DFT results

Task: estimate the DFT-r2SCAN result for a Ga atom (bonded to 4 O; 3.02 Å from the defect) at an O vacancy (charge 0; the missing O was bonded to 1 In and 2 Ga; nearest metals In at 1.8 Å, Ga at 1.8 Å, Ga at 3.0 Å, Ga at 3.1 Å and Ga at 3.5 Å) in amorphous InGaO_x (In/Ga = 1/5) (remark: not checked against measurements; a learned potential made the glass; with the core hole its sign may differ).
Answer: initial-state gallium 1s core-electron binding energy minus its mean value in the film without defects 0.39 eV and initial-state Ga 1s core-level binding energy shift relative to the same atom in the defect-free structure -0.12 eV

Q: What does DFT-r2SCAN give for a Ga atom (with a share of the trapped electrons; neighbours O at 1.92, 1.94, 2.04 and 2.21 Å; nearest metal Ga at 2.64 Å; 1.66 Å from the defect) at an O vacancy (charge 0; the missing O was bonded to 1 In and 3 Ga; nearest metals Ga at 1.6 Å, Ga at 1.7 Å, Ga at 2.3 Å, In at 2.7 Å and Ga at 3.2 Å) in amorphous In-Ga oxide (In:Ga = 1:2) (remark: not checked against measurements; a learned potential made the glass; with the core hole its sign may differ)?
A: The initial-state gallium 1s core-electron binding energy minus its mean value in the film without defects is 0.18 eV and the initial-state Ga 1s core-level binding energy shift relative to the same atom in the defect-free structure is -0.10 eV.